Calculated properties

r²SCAN gives ZnCs3Br5 in #140 a r2SCAN high-frequency relative permittivity of 2.87. r²SCAN predicts that Os2UB2 in #139 has a volumetric mass density of 15.18 g/cc, a formation energy with respect to competing phases of 100 meV atom⁻¹, an E_coh of 7.16 eV per atom and a density of states at the Fermi level of 0.44 per eV per atom.